DFT results

| Crystal | Space group | Functional | Result |
|---|---|---|---|
| CeCuInS3 | Cmcm, No. 63 | r2SCAN shifted to the HSE06 gap | computed excess of the optical onset over the energy gap 0.37 eV; direct absorption onset at α = 10 μm⁻¹ 1.86 eV; α_direct at λ = 589 nm 17 per μm; η_max of an ideal 0.5 μm thick solar cell (direct transitions only) 22.2 % |
| Zr3NbZn2 | P4/mmm, No. 123 | DFT-r2SCAN | maximum ρλ over the transport axes 25.7 ×10⁻¹⁶ Ω m² |